Computed values

SiO$_{2}$(101) (α-cristobalite, 4.9 single silanols/nm²), band of the skeletal bend at CH bonded to two C and Hf (mixed with the bend of CH bonded to two C and Hf; skeletal bend at HfH bonded to five C, N and O; the higher in wavenumber of 2 such; 2 modes per cell) at the reacting site after the step O-Hf(C5H5)(NMe2)2* → O-HfH(C5H5)(NMe2)* + MeN=CH2 (earlier: HfCp(NMe2)3 binds at O-H and loses NMe2 as HNMe2), 1.6 nm² supercell by rev-vdW-DF2 (remark: not checked against measurements; the product may have lower forms) -> IR band intensity per simulation cell (electric field along the surface normal) 2.8 km/mol
Si(001)-2×1 surface without adsorbates, band of the symmetric C-H stretch of CH3 bonded to Si (one mode per cell) at the reacting site after the step SiH3CH3(g) → SiH2CH3* + H* (at neighbouring atoms of two dimers in one row (bare Ge and bare Ge)), 2.4 nm² supercell by rev-vdW-DF2 (remark: not checked against measurements; the product may have lower forms) -> IR band intensity per simulation cell (electric field along the surface normal) 0.1 km/mol
hydroxylated MgO(111), with 13.1 bridging OH per nm², band of the O-H stretch of weakly hydrogen-bonded OH bonded to three Mg and Mo (2 modes per cell) at the reacting site after the step O-H* + MoO2Cl2 → O-MoO2Cl* + HCl, 0.9 nm² supercell by DFT (PBEsol) (remark: not checked against measurements; the product may have lower forms) -> IR band intensity per simulation cell (electric field along the surface normal) 0.0 km/mol
β-Si$_{3}$N$_{4}$(0001) (NH$_{2}$: 6.0 nm⁻², NH: 6.0 nm⁻²), band of the rock of NH2 bonded to Si (the 3rd highest in wavenumber of 3 such; one mode per cell) at the reacting site after the step N-H* + Hf(NMe2)4 → N-Hf(NMe2)3* + HNMe2, 1.5 nm² supercell by r²SCAN+rVV10 (remark: not checked against measurements; the product may have lower forms; less sure, as it couples to atoms that were held) -> IR band intensity per simulation cell (electric field along the surface normal) 1.7 km/mol
AlN(10$\bar{1}$0) passivated with one OH group on every outermost Al and one H atom on every outermost N, band of the Al-O stretch of OH bonded to Al (one mode per cell), 0.9 nm² supercell by DFT (PBEsol) (remark: not checked against measurements; rough, from few k-points) -> IR band intensity per simulation cell (sum over both field directions parallel to the surface) 360 km/mol
H-terminated Ge(110) (apart from the reaction site), band of the antisymmetric Si-H stretch of SiH3 bonded to Ge (2 modes per cell) at the reacting site after the step SiH4(g) → SiH3* + H* (at two bonded surface atoms (bare Ge and bare Ge)), 1.4 nm² supercell by rev-vdW-DF2 (remark: not checked against measurements; the product may have lower forms) -> IR band intensity per simulation cell (electric field along the surface normal) 0.0 km/mol
amorphous HfO2 with 6.7 OH per nm², band of the torsion of OH bonded to Hf (the lower in wavenumber of 2 such; one mode per cell), 1.2 nm² cell by rev-vdW-DF2 (remark: not checked against measurements; one small patch, and a learned potential made the glass; less sure, as it couples to atoms that were held) -> IR band intensity per simulation cell (electric field along the surface normal) 38 km/mol
hydroxyl-covered wurtzite-type ZnO(0001) with 5.6 bridged OH groups per nm², band of the bend of OH bonded to three Zn (the higher in wavenumber of 2 such; one mode per cell) at the reacting site after the step O-H* + SiMe3(NMe2) → O-SiMe3* + HNMe2, 1.1 nm² supercell by DFT (PBEsol) (remark: not checked against measurements; the slab has an unscreened polarization field; the product may have lower forms) -> IR band intensity per simulation cell (electric field along the surface normal) 0.1 km/mol